First-principles data

r²SCAN+rVV10 predicts that Cu₂AgAlNi₁₂ (space group #2) (remark: doubtful: it includes the strain energy of another functional's geometry) has an energy of mixing from Ni6AgCu and Ni6AlCu in the C2/m structure of 3.742 meV/atom.